* amorphous InGaZnO4 with a low mass density of 4.75 g cm⁻³, interstitial H (charge -1; with two electrons trapped on metals): r²SCAN (remark: not checked against measurements; a learned potential made the glass; without the cell's charged background, about 0.2 eV higher per unit of positive charge; with the core hole its sign may differ; some sites may ionize in a larger cell; some sites include a lasting rearrangement of the glass; most sites are probably less stable than at charge +1) initial-state O 1s binding energy shift (averaged over non-hydroxyl O within 4 Å of the defect, relative to the same atoms in the defect-free structure, mean of 32 sites) -0.12 eV, O 1s core-level shift ΔEB in the initial-state approximation, averaged over O within 4 Å of the defect excluding hydroxyl groups and referenced to those atoms without the defect (lowest value among 32 sites) -0.40 eV, O 1s core-level shift ΔEB in the initial-state approximation, averaged over O within 4 Å of the defect excluding hydroxyl groups and referenced to those atoms without the defect (highest value among 32 sites) 0.23 eV